At the r²SCAN level, Li4NdHo3Se8 (R-3m, no. 166) shows an energy separation between the two highest valence bands of 0.04 eV.